First-principles data

HSE06 hybrid DFT run on wurtzite GaN (P63mc), Cd on Ga's site next to Zn on Ga's site, charge -1, spin 1/2, about C1 symmetry finished: summed spin population Σρ(Cd) = 0.04 electrons, summed spin population Σρ(Ga) = -0.01 electrons, summed spin population Σρ(N) = 0.95 electrons, summed spin population Σρ(Zn) = 0.02 electrons
PBEsol on HSE06 geometries run on beta-Si3N4, silicon-site cadmium, net charge 0, S = 1 spin state, roughly Cs-symmetric finished: summed spin population Σρ(Cd) = 0.04 electrons, summed spin population Σρ(N) = 1.93 electrons, summed spin population Σρ(Si) = 0.03 electrons